Computed values

Task: estimate the LAK on r²SCAN geometries result for an O atom (neighbours Ga at 1.83 Å (which has 3 O), Ga at 1.91 Å (4 O), In at 2.17 Å (5 O); 3.24 Å from the defect) at an O vacancy (charge +1; the missing O was bonded to 1 In and 1 Ga; nearest metals Ga at 1.9 Å, In at 1.9 Å, In at 3.2 Å, Zn at 3.5 Å and Zn at 3.9 Å) in amorphous InGaZnO4 of low density (4.75 g/cm³) (remark: a learned potential made the glass; this form is never the stable one in HSE06).
Answer: Ns↑ − Ns↓ in the atom's PAW sphere 0.005 electrons and p-orbital spin population in the atom's PAW sphere 0.061 electrons